{"formula": "Ca4Si3B21", "sg": "Cmmm", "xc": "r²SCAN", "formation energy per atom [eV per atom]": -0.42}